Simulation summary

## amorphous gallium zinc oxide with an atomic Ga:Zn ratio of 1:1, O atom (neighbours Ga at 1.85 Å (which has 4 O), Zn at 1.87 Å (4 O), Zn at 1.94 Å (4 O); 2.51 Å from the defect) at interstitial H (charge 0; as H on metal; nearest metals Zn at 1.8 Å, Zn at 1.9 Å, Zn at 3.0 Å, Ga at 3.2 Å and Zn at 3.3 Å)
LAK on r2SCAN geometries results
remark: a learned potential made the glass; the structure isn't a minimum in HSE06; this form is never the stable one in HSE06
site-projected s spin magnetisation (PAW sphere): 0.004 electrons
on-site p spin magnetisation within the PAW radius: 0.106 electrons